Relaxed structures from a DFT study of a Ga vacancy near the interface of SiO2 on the polar faces of GaN

They can include metastable forms and reference structures, such as a clean host or a free molecule. Learned potentials proposed many of the starting structures, and made any amorphous part.

A periodic cell (Ga78H6N75O73Si33, charge +3), relaxed in r2SCAN:
265
Lattice="11.4786 0 0 -0.4415 11.4701 0 0.483 -0.349 25.1699" pbc="T T T"
N 2.282 8.838 0.402
N 8.453 7.211 0.482
N 5.443 8.04 0.566
N 4.589 11.081 0.606
N 9.359 4.192 0.708
N 3.206 5.76 0.693
N 0.088 6.485 0.69
N 1.889 0.463 0.845
N 1.007 3.483 0.84
N 6.212 4.937 0.779
N 10.706 9.569 0.825
N 7.729 10.376 0.829
N 10.313 1.201 0.9
N 7.171 1.947 0.902
N 4.106 2.717 0.971
Ga 4.075 9.291 1.046
Ga 8.001 5.459 1.234
Ga 1.84 7.061 1.206
Ga 10.232 7.742 1.225
Ga 6.756 0.115 1.337
Ga 3.723 0.864 1.313
Ga 11.105 4.745 1.329
Ga 4.969 6.304 1.262
Ga 7.201 8.566 1.295
Ga 1.028 10.093 1.273
Ga 8.967 2.435 1.412
Ga 2.765 4.009 1.389
Ga 0.564 1.712 1.473
Ga 5.866 3.223 1.515
Ga 9.455 10.903 1.476
N 1.853 7.03 3.23
N 10.244 7.781 3.237
N 7.215 8.565 3.218
N 4.239 8.961 3.213
N 6.75 0.125 3.329
N 3.72 0.818 3.328
N 2.796 3.999 3.349
N 11.128 4.717 3.306
N 8.036 5.531 3.251
N 4.912 6.67 3.276
N 1.07 10.055 3.263
N 0.606 1.68 3.408
N 8.938 2.445 3.38
N 5.85 3.282 3.446
N 9.433 10.858 3.413
N 4.987 7.957 3.8
Ga 1.926 0.371 3.945
Ga 9.35 4.249 3.944
Ga 3.141 5.793 3.929
Ga 0.068 6.509 3.885
Ga 8.462 7.311 3.891
Ga 2.293 8.751 3.924
Ga 10.743 9.54 3.914
Ga 7.628 10.29 3.914
Ga 4.602 11.003 3.942
Ga 10.291 1.185 3.996
Ga 7.178 1.926 3.982
Ga 4.094 2.661 3.973
Ga 0.993 3.481 3.967
Ga 6.31 5.107 3.962
N 1.898 0.372 5.91
N 7.168 1.907 5.927
N 4.076 2.692 5.933
N 0.985 3.462 5.905
N 9.35 4.255 5.904
N 6.293 5.042 5.911
N 3.22 5.769 5.877
N 0.131 6.509 5.868
N 8.502 7.274 5.889
N 2.343 8.804 5.881
N 10.745 9.552 5.885
N 7.631 10.332 5.905
N 4.563 11.054 5.906
N 10.287 1.18 5.952
Ga 8.937 2.458 6.536
Ga 11.132 4.72 6.534
Ga 1.883 7.021 6.539
Ga 10.313 7.78 6.54
Ga 9.448 10.857 6.538
Ga 6.767 0.131 6.589
Ga 3.633 0.916 6.559
Ga 0.592 1.673 6.566
Ga 5.864 3.178 6.55
Ga 2.712 3.949 6.563
Ga 8.061 5.513 6.616
Ga 0.97 10.101 6.595
Ga 4.885 5.958 6.723
Ga 7.526 8.646 6.703
Ga 3.875 9.511 6.702
N 1.924 7.038 8.447
N 6.761 0.135 8.53
N 3.65 0.89 8.5
N 0.613 1.661 8.515
N 8.918 2.448 8.458
N 5.842 3.235 8.489
N 2.717 4.007 8.492
N 11.139 4.706 8.471
N 10.256 7.795 8.487
N 9.433 10.803 8.484
N 8.026 5.506 8.563
N 4.976 6.268 8.569
N 7.198 8.558 8.556
N 4.12 9.307 8.557
N 1.018 10.083 8.559
Ga 10.273 1.173 9.03
Ga 0.143 6.506 9.025
Ga 4.051 2.724 9.086
Ga 9.376 4.206 9.148
Ga 7.168 1.953 9.152
Ga 0.966 3.447 9.214
Ga 3.171 5.757 9.238
Ga 5.458 8.029 9.246
Ga 2.304 8.775 9.207
Ga 10.74 9.538 9.242
Ga 7.684 10.375 9.219
Ga 4.555 11.155 9.186
Ga 1.908 0.398 9.262
Ga 6.286 4.96 9.296
Ga 8.531 7.257 9.251
N 10.233 1.179 10.896
N 0.227 6.521 10.878
N 3.989 2.757 10.957
N 7.122 1.957 11.087
N 9.356 4.203 11.074
N 3.221 5.761 11.133
N 2.381 8.794 11.125
N 7.744 10.367 11.138
N 4.535 11.149 11.134
N 0.896 3.425 11.22
N 8.509 7.267 11.192
N 5.482 8.053 11.225
N 1.933 0.409 11.293
N 6.216 4.951 11.268
N 10.79 9.482 11.262
Ga 11.104 4.842 11.634
Ga 4.129 9.345 11.558
Ga 6.808 0.168 11.745
Ga 0.425 1.564 11.749
Ga 8.925 2.413 11.685
Ga 10.354 7.585 11.724
Ga 9.544 10.911 11.717
Ga 3.752 1.056 11.796
Ga 5.717 3.112 11.769
Ga 2.713 3.984 11.825
Ga 8.021 5.443 11.802
Ga 1.886 6.994 11.833
Ga 7.274 8.615 11.921
Ga 4.914 6.261 11.995
Ga 1.092 10.043 11.952
O 10.613 6.061 13.055
O 10.981 0.349 13.188
O 4.889 2.033 13.212
H 2.739 3.913 13.343
H 1.655 6.924 13.334
O 8.92 1.96 13.43
O 6.188 11.256 13.459
O 8.183 5.298 13.576
O 7.408 8.909 13.703
O 1.484 9.784 13.676
O 4.821 6.383 13.795
Si 9.827 0.927 14.275
Si 9.605 5.579 14.27
Si 7.08 10.331 14.436
O 8.518 11.095 14.72
Si 4.974 2.43 14.833
O 6.07 3.644 14.856
O 10.167 4.233 14.924
O 3.173 8.08 14.873
O 3.576 10.645 14.949
Si 2.408 9.505 14.961
Si 3.941 6.677 15.134
O 3.517 2.91 15.326
O 2.835 5.481 15.307
O 9.641 6.828 15.287
O 10.585 1.682 15.473
O 5.464 1.2 15.739
O 0.995 3.501 15.675
O 6.115 10.235 15.74
Si 10.909 3.211 15.94
Si 2.504 4.023 15.939
O 7.385 5.853 16.023
Si 4.75 11.085 15.993
Si 6.787 4.327 16.158
O 1.562 9.579 16.314
Si 8.529 6.958 16.449
O 4.792 6.805 16.538
O 8.204 8.539 16.644
O 7.913 3.305 16.691
O 10.516 9.886 16.842
O 5.621 4.456 17.28
O 10.356 3.375 17.464
O 2.642 4.111 17.519
Si 0.503 9.605 17.511
Si 9.04 9.662 17.485
O 4.216 10.83 17.492
O 8.128 10.986 17.67
Si 5.277 5.945 17.856
O 9.126 6.486 17.875
Si 8.825 3.213 18.043
O 0.529 8.174 18.29
O 0.913 10.804 18.54
O 6.61 6.439 18.681
O 8.587 1.828 18.819
Si 2.755 4.876 18.921
O 4.07 5.831 18.916
Si 4.884 -0.159 19.024
Si 8.02 0.326 18.981
O 9.397 9.204 19.007
O 6.429 0.284 19.128
O 8.357 4.37 19.087
Si 8.14 5.977 19.062
O 1.463 5.809 19.192
O 4.003 1.174 19.315
Si 0.998 7.307 19.576
O 2.911 3.677 19.973
O 4.04 10.056 20.001
Si 1.192 -0.121 20.063
O 2.269 8.057 20.239
O 1.634 1.421 20.285
Si 3.113 2.117 20.295
O 8.15 11.085 20.332
Si 9.435 10.113 20.356
O 8.602 6.623 20.465
O 10.699 11.108 20.506
O 11.245 7.146 20.642
Si 2.87 9.395 20.912
O 1.693 10.493 21.062
Si 9.782 7.377 21.273
O 9.473 8.957 21.479
O 3.91 2.215 21.708
O 5.365 0.074 22.265
O 3.233 8.958 22.46
Si 4.822 1.485 22.79
O 9.702 6.76 22.814
O 5.742 8.951 23.277
O 4.898 4.448 23.509
O 11.055 4.55 23.545
O 2.301 5.059 23.549
O 1.082 7.651 23.487
O 6.034 2.228 23.598
O 9.737 2.204 23.648
O 7 6.544 23.57
O 1.132 1.219 23.748
O 8.346 4.409 23.668
O 4.295 6.902 23.744
Si 2.244 8.712 23.721
Ga 5.631 10.683 23.653
O 7.793 -0.241 23.811
O 8.302 8.634 23.828
O 9.93 10.644 23.824
Ga 6.587 3.998 23.927
Ga 0.717 5.901 23.867
Si 8.546 7.049 23.899
O 1.585 10.197 23.885
O 3.729 0.974 23.959
Si 9.775 3.748 24.045
Si 3.759 5.392 24.042
Si 5.766 7.551 23.956
Ga 10.863 0.89 24.071
Si 2.309 0.275 24.242
Si 8.459 10.169 24.224
H 7.619 1.577 25.044
H 1.494 3.076 24.984
H 11.13 9.346 24.977
H 4.692 2.381 25.123

A periodic cell (Ga78H6N75O73Si33, charge +4, net moment 1 μB), relaxed in r2SCAN:
265
Lattice="11.4786 0 0 -0.4415 11.4701 0 0.483 -0.349 25.1699" pbc="T T T"
N 5.36 8.083 0.44
N 2.264 8.855 0.356
N 8.456 7.13 0.462
N 4.598 11.137 0.492
N 9.425 4.146 0.68
N 6.279 4.905 0.731
N 3.249 5.793 0.7
N 0.111 6.484 0.694
N 1.904 0.464 0.806
N 1.044 3.479 0.822
N 10.703 9.549 0.811
N 10.325 1.168 0.876
N 7.206 1.936 0.877
N 4.125 2.743 0.923
N 7.716 10.32 0.866
Ga 7.136 8.506 1.045
Ga 4.036 9.383 1.038
Ga 5.049 6.306 1.132
Ga 8.072 5.378 1.248
Ga 1.867 7.092 1.199
Ga 10.232 7.725 1.206
Ga 6.748 0.112 1.295
Ga 3.73 0.897 1.281
Ga 11.153 4.734 1.333
Ga 1.022 10.101 1.276
Ga 0.58 1.706 1.443
Ga 8.999 2.408 1.413
Ga 2.794 4.027 1.378
Ga 5.885 3.206 1.483
Ga 9.462 10.878 1.46
N 6.793 7.617 2.918
N 5.916 6.737 2.953
N 3.91 9.505 3.028
N 8.21 5.374 3.25
N 1.887 7.075 3.216
N 10.194 7.786 3.22
N 6.749 0.145 3.295
N 3.704 0.918 3.289
N 2.816 4.002 3.33
N 11.21 4.717 3.304
N 1.009 10.075 3.255
N 0.617 1.678 3.378
N 8.985 2.396 3.376
N 5.881 3.258 3.406
N 9.434 10.839 3.396
Ga 1.942 0.379 3.936
Ga 0.071 6.531 3.895
Ga 2.341 8.83 3.932
Ga 10.746 9.531 3.948
Ga 10.349 1.181 4.02
Ga 7.202 1.963 3.995
Ga 4.119 2.692 3.996
Ga 1.024 3.448 3.982
Ga 9.479 4.163 3.98
Ga 6.486 4.986 4.011
Ga 8.542 7.125 3.973
Ga 4.559 11.098 3.95
Ga 2.901 5.725 4.056
Ga 7.708 10.668 4.097
N 1.915 0.393 5.894
N 7.192 1.926 5.928
N 4.104 2.702 5.939
N 1.029 3.467 5.914
N 9.408 4.236 5.926
N 6.333 5.011 5.917
N 3.239 5.774 5.899
N 0.145 6.53 5.87
N 8.52 7.276 5.893
N 2.366 8.841 5.883
N 10.763 9.56 5.895
N 7.659 10.348 5.941
N 4.562 11.103 5.898
N 10.314 1.163 5.962
N 5.447 8.06 5.958
Ga 3.667 0.895 6.547
Ga 11.179 4.731 6.542
Ga 5.033 6.332 6.54
Ga 1.913 7.076 6.529
Ga 10.283 7.802 6.541
Ga 7.161 8.538 6.547
Ga 4.169 9.296 6.531
Ga 6.745 0.152 6.592
Ga 0.622 1.676 6.571
Ga 8.963 2.447 6.552
Ga 5.878 3.227 6.565
Ga 2.777 3.975 6.57
Ga 8.086 5.503 6.616
Ga 1.035 10.101 6.56
Ga 9.459 10.826 6.579
N 6.786 0.151 8.528
N 3.659 0.914 8.498
N 0.627 1.682 8.527
N 8.943 2.457 8.474
N 5.869 3.238 8.508
N 2.737 4.011 8.5
N 11.166 4.722 8.489
N 5.014 6.266 8.534
N 1.946 7.059 8.468
N 10.282 7.804 8.492
N 7.237 8.572 8.533
N 4.15 9.345 8.541
N 1.025 10.114 8.544
N 9.458 10.822 8.509
N 8.056 5.511 8.569
Ga 10.291 1.184 9.037
Ga 0.152 6.524 8.992
Ga 7.187 1.956 9.149
Ga 4.078 2.729 9.068
Ga 9.393 4.22 9.148
Ga 3.265 5.756 9.136
Ga 2.375 8.857 9.084
Ga 4.566 11.15 9.124
Ga 1.927 0.415 9.232
Ga 0.995 3.463 9.208
Ga 8.527 7.295 9.206
Ga 5.486 8.044 9.162
Ga 10.762 9.551 9.214
Ga 7.693 10.348 9.179
Ga 6.284 4.993 9.254
N 10.255 1.198 10.91
N 4.002 2.779 10.947
N 0.222 6.537 10.896
N 7.14 1.971 11.095
N 9.378 4.218 11.087
N 3.248 5.77 11.119
N 2.407 8.855 11.084
N 7.76 10.38 11.125
N 4.556 11.181 11.099
N 0.921 3.443 11.236
N 8.532 7.271 11.18
N 5.509 8.066 11.203
N 1.949 0.418 11.311
N 6.215 4.982 11.296
N 10.805 9.492 11.255
Ga 1.942 7.059 11.372
Ga 4.192 9.38 11.48
Ga 6.822 0.174 11.728
Ga 3.775 1.064 11.745
Ga 0.443 1.579 11.742
Ga 8.937 2.423 11.688
Ga 5.735 3.129 11.741
Ga 11.116 4.835 11.658
Ga 10.34 7.62 11.72
Ga 9.546 10.922 11.696
Ga 2.734 3.981 11.813
Ga 8.034 5.46 11.785
Ga 7.296 8.627 11.882
Ga 1.085 10.065 11.909
Ga 4.937 6.331 11.956
O 10.697 6.071 13.102
O 10.983 0.323 13.204
O 4.891 2.019 13.192
H 2.812 3.983 13.334
O 8.916 1.943 13.433
O 6.163 11.191 13.434
O 8.223 5.317 13.566
O 1.484 9.543 13.62
O 4.524 6.734 13.748
O 7.432 8.866 13.682
Si 9.812 0.896 14.269
Si 9.636 5.578 14.274
Si 7.081 10.283 14.4
O 8.495 11.071 14.717
Si 4.958 2.366 14.806
O 6.017 3.617 14.885
O 10.172 4.226 14.949
O 3.627 10.389 14.923
Si 2.258 9.565 14.999
Si 3.882 6.567 15.197
O 3.49 2.796 15.335
O 2.828 5.351 15.3
O 9.632 6.812 15.316
O 2.696 7.884 15.368
O 10.538 1.644 15.497
O 5.419 1.096 15.672
O 0.969 3.413 15.703
O 6.125 10.154 15.719
Si 10.867 3.166 15.957
Si 2.481 3.888 15.963
O 7.35 5.811 16.029
Si 4.765 10.988 15.974
H 2.087 7.609 16.079
Si 6.765 4.281 16.18
O 1.405 9.861 16.294
O 4.754 6.743 16.549
Si 8.5 6.916 16.461
O 7.886 3.257 16.705
O 8.138 8.483 16.69
O 10.389 9.908 16.826
O 5.596 4.41 17.304
O 10.326 3.343 17.484
O 2.637 4.062 17.529
Si 8.934 9.648 17.508
Si 0.363 9.711 17.525
O 4.184 10.791 17.463
O 7.981 10.937 17.693
Si 5.254 5.885 17.896
O 9.1 6.434 17.882
Si 8.797 3.172 18.062
O 0.57 8.215 18.16
O 0.728 10.87 18.59
O 6.579 6.402 18.696
O 8.56 1.786 18.831
Si 2.691 4.861 18.921
O 4.024 5.797 18.925
Si 4.793 -0.133 18.994
Si 7.919 0.315 18.998
O 9.388 9.243 19.023
O 6.325 0.35 19.123
O 8.316 4.329 19.101
O 1.412 5.843 19.085
Si 8.114 5.936 19.072
O 3.867 1.183 19.231
Si 0.961 7.344 19.497
O 2.784 3.682 19.995
O 3.948 10.095 19.977
Si 1.08 -0.1 20.14
O 2.237 8.062 20.175
Si 3.054 2.12 20.295
O 8.032 11.055 20.344
O 1.579 1.419 20.381
Si 9.349 10.131 20.393
O 8.567 6.608 20.459
O 11.186 7.226 20.533
O 10.588 11.15 20.606
Si 2.806 9.396 20.895
O 1.587 10.443 21.055
Si 9.745 7.39 21.243
O 9.378 8.952 21.493
O 3.967 2.229 21.628
O 5.374 0.077 22.236
O 3.196 8.954 22.425
Si 4.842 1.495 22.747
O 9.707 6.746 22.766
O 5.765 8.953 23.125
O 6.079 2.237 23.526
O 4.921 4.438 23.547
O 11.086 4.55 23.511
O 6.957 6.519 23.515
O 1.069 7.64 23.452
O 9.733 2.2 23.609
O 2.311 5.018 23.586
O 4.259 6.895 23.636
Ga 5.623 10.671 23.624
O 1.107 1.212 23.723
O 8.407 4.482 23.663
Si 2.218 8.716 23.706
O 7.808 -0.307 23.811
Si 5.72 7.57 23.839
O 1.573 10.209 23.843
O 9.927 10.595 23.833
O 3.708 1.019 23.891
Ga 6.633 3.993 23.896
Ga 0.74 5.896 23.876
Si 8.533 6.918 23.857
O 8.295 8.538 23.912
Ga 10.843 0.864 24.05
Si 9.821 3.74 24.025
Si 3.773 5.393 24.031
Si 2.308 0.285 24.206
Si 8.464 10.1 24.222
H 7.668 1.574 25.019
H 1.53 3.084 24.966
H 11.131 9.329 24.964
H 4.693 2.424 25.076

A periodic cell (Ga78H6N75O73Si33, net moment 1 μB), relaxed in r2SCAN:
265
Lattice="11.4786 0 0 -0.4415 11.4701 0 0.483 -0.349 25.1699" pbc="T T T"
N 2.276 8.862 0.4
N 8.449 7.213 0.496
N 4.592 11.146 0.561
N 9.374 4.195 0.695
N 6.243 4.903 0.73
N 3.215 5.758 0.701
N 0.106 6.495 0.709
N 5.396 8.037 0.659
N 1.883 0.472 0.84
N 1.008 3.483 0.849
N 10.694 9.575 0.827
N 7.708 10.376 0.821
N 10.308 1.198 0.906
N 7.189 1.945 0.894
N 4.105 2.745 0.963
Ga 4.053 9.375 1.141
Ga 1.87 7.077 1.25
Ga 3.716 0.901 1.335
Ga 8.006 5.448 1.261
Ga 10.235 7.745 1.254
Ga 7.173 8.562 1.316
Ga 1.016 10.101 1.311
Ga 6.748 0.129 1.37
Ga 8.971 2.444 1.433
Ga 2.761 4.023 1.436
Ga 11.116 4.752 1.355
Ga 4.995 6.243 1.366
Ga 0.559 1.716 1.496
Ga 5.875 3.214 1.524
Ga 9.435 10.899 1.494
N 3.909 9.49 3.09
N 1.885 7.049 3.241
N 10.249 7.771 3.246
N 7.324 8.571 3.215
N 6.748 0.131 3.336
N 3.674 0.909 3.324
N 11.142 4.725 3.317
N 8.064 5.491 3.255
N 4.96 6.14 3.261
N 0.999 10.078 3.277
N 0.579 1.683 3.418
N 8.95 2.441 3.388
N 5.872 3.199 3.44
N 2.757 3.992 3.371
N 9.403 10.855 3.419
Ga 3.22 5.8 3.949
Ga 0.114 6.52 3.901
Ga 8.487 7.251 3.936
Ga 2.324 8.804 3.925
Ga 10.719 9.54 3.94
Ga 1.909 0.382 3.955
Ga 10.284 1.174 4.02
Ga 7.191 1.906 4.006
Ga 4.083 2.7 3.995
Ga 0.996 3.48 3.993
Ga 9.373 4.241 3.961
Ga 6.322 5.022 3.982
Ga 7.607 10.309 3.97
Ga 4.555 11.095 3.953
N 1.893 0.378 5.915
N 7.174 1.905 5.946
N 0.993 3.458 5.928
N 9.369 4.241 5.917
N 6.309 4.991 5.934
N 3.223 5.758 5.899
N 0.13 6.516 5.879
N 8.51 7.267 5.905
N 2.343 8.824 5.886
N 10.741 9.553 5.899
N 7.633 10.321 5.929
N 4.544 11.089 5.916
N 10.285 1.162 5.97
N 4.076 2.694 5.951
N 5.428 8.036 6.228
Ga 8.938 2.448 6.539
Ga 11.145 4.727 6.533
Ga 1.906 7.033 6.51
Ga 10.276 7.783 6.536
Ga 9.414 10.821 6.543
Ga 6.754 0.121 6.574
Ga 3.647 0.896 6.551
Ga 0.592 1.669 6.564
Ga 5.86 3.204 6.555
Ga 2.743 3.987 6.555
Ga 8.054 5.503 6.601
Ga 4.97 6.207 6.596
Ga 7.244 8.554 6.594
Ga 4.071 9.342 6.585
Ga 1.006 10.08 6.569
N 1.93 7.038 8.438
N 6.763 0.128 8.532
N 3.644 0.894 8.506
N 0.607 1.66 8.523
N 8.921 2.445 8.469
N 5.845 3.217 8.506
N 2.716 4.002 8.499
N 11.141 4.707 8.479
N 10.264 7.789 8.494
N 9.434 10.804 8.497
N 8.033 5.5 8.567
N 4.985 6.249 8.565
N 7.212 8.551 8.564
N 4.118 9.315 8.566
N 1.014 10.084 8.551
Ga 10.269 1.165 9.02
Ga 0.159 6.512 9.005
Ga 7.165 1.938 9.137
Ga 4.05 2.721 9.067
Ga 9.374 4.21 9.136
Ga 4.545 11.131 9.139
Ga 1.907 0.389 9.228
Ga 0.975 3.45 9.188
Ga 3.206 5.76 9.192
Ga 8.52 7.27 9.215
Ga 5.461 8.017 9.207
Ga 2.326 8.786 9.154
Ga 10.745 9.535 9.209
Ga 7.678 10.34 9.183
Ga 6.27 4.967 9.255
N 10.234 1.175 10.898
N 0.227 6.513 10.87
N 3.988 2.752 10.952
N 7.126 1.948 11.087
N 9.358 4.197 11.075
N 3.224 5.757 11.114
N 2.372 8.79 11.1
N 7.742 10.361 11.13
N 4.536 11.145 11.12
N 0.901 3.421 11.214
N 8.512 7.26 11.191
N 5.486 8.043 11.232
N 1.929 0.399 11.287
N 6.218 4.945 11.265
N 10.792 9.479 11.253
Ga 4.129 9.333 11.488
Ga 11.107 4.834 11.609
Ga 6.801 0.154 11.713
Ga 3.747 1.041 11.748
Ga 0.434 1.566 11.709
Ga 8.923 2.407 11.673
Ga 5.72 3.11 11.735
Ga 10.353 7.587 11.68
Ga 9.54 10.9 11.689
Ga 2.718 3.988 11.802
Ga 8.019 5.439 11.78
Ga 1.892 6.991 11.797
Ga 7.272 8.61 11.897
Ga 1.095 10.029 11.922
Ga 4.915 6.259 11.965
O 10.636 6.033 13.061
O 10.964 0.321 13.193
O 4.885 2.038 13.211
H 2.729 3.925 13.326
H 1.677 6.93 13.305
O 8.94 1.983 13.437
O 6.648 -0.166 13.454
O 8.186 5.295 13.569
O 7.402 8.93 13.691
O 1.472 9.771 13.667
O 4.807 6.37 13.79
Si 9.609 5.573 14.249
Si 9.827 0.922 14.261
Si 7.076 10.351 14.413
Si 4.966 2.423 14.814
O 8.504 11.112 14.754
O 6.065 3.637 14.869
O 3.173 8.081 14.903
Si 2.393 9.498 14.945
O 10.144 4.243 14.968
O 3.553 10.648 14.957
Si 3.937 6.671 15.119
O 3.516 2.91 15.333
O 2.82 5.486 15.317
O 9.63 6.828 15.273
O 10.586 1.674 15.474
O 5.443 1.2 15.747
O 0.986 3.497 15.682
O 6.104 10.236 15.72
Si 10.899 3.2 15.94
Si 2.498 4.021 15.929
O 7.375 5.844 16.028
Si 4.742 11.081 15.981
Si 6.784 4.316 16.16
O 1.541 9.568 16.303
Si 8.524 6.948 16.434
O 4.79 6.785 16.534
O 8.19 8.527 16.646
O 7.911 3.297 16.699
O 10.5 9.882 16.846
O 5.628 4.442 17.296
O 10.357 3.349 17.477
O 2.635 4.11 17.513
Si 0.493 9.601 17.504
Si 9.021 9.657 17.48
O 4.225 10.808 17.488
O 8.107 10.98 17.672
Si 5.274 5.934 17.852
O 9.122 6.475 17.861
Si 8.823 3.204 18.047
O 0.517 8.177 18.297
O 0.909 10.807 18.522
O 6.606 6.434 18.68
O 8.573 1.821 18.826
Si 2.748 4.871 18.915
O 4.067 5.821 18.914
Si 4.871 -0.171 19.019
Si 8.005 0.319 18.986
O 9.372 9.198 19.001
O 6.414 0.282 19.136
O 8.359 4.367 19.087
Si 8.14 5.977 19.056
O 1.457 5.809 19.182
O 3.984 1.166 19.275
Si 0.99 7.305 19.584
O 2.895 3.666 19.96
O 4.022 10.054 20.001
Si 1.188 -0.13 20.053
O 2.27 8.049 20.23
O 1.637 1.409 20.279
Si 3.118 2.106 20.286
O 8.139 11.075 20.331
Si 9.428 10.107 20.351
O 8.601 6.63 20.45
O 10.686 11.112 20.468
O 11.234 7.135 20.64
Si 2.864 9.382 20.932
O 1.671 10.468 21.044
Si 9.775 7.368 21.291
O 9.487 8.955 21.469
O 3.95 2.203 21.665
O 5.346 0.051 22.306
O 3.231 8.94 22.46
Si 4.827 1.484 22.796
O 9.666 6.755 22.813
O 5.73 8.97 23.377
O 4.912 4.467 23.497
O 11.06 4.588 23.533
O 2.32 5.058 23.546
O 1.094 7.656 23.481
O 6.045 2.24 23.565
O 9.772 2.228 23.615
O 8.361 4.414 23.617
O 6.976 6.569 23.633
O 1.117 1.209 23.731
Ga 5.613 10.715 23.745
O 7.801 -0.239 23.763
O 4.28 6.913 23.771
O 8.323 8.641 23.813
Si 2.259 8.713 23.759
O 9.921 10.654 23.815
O 3.696 1.034 23.94
Ga 0.751 5.906 23.915
Si 8.53 7.054 23.929
O 1.615 10.214 23.854
Si 9.787 3.769 24.039
Ga 6.6 4.01 23.957
Ga 10.854 0.897 24.101
Si 3.773 5.391 24.075
Si 5.735 7.567 24.054
Si 2.304 0.287 24.249
Si 8.449 10.176 24.224
H 7.643 1.569 25.037
H 1.501 3.078 24.995
H 11.118 9.346 24.98
H 4.671 2.424 25.118
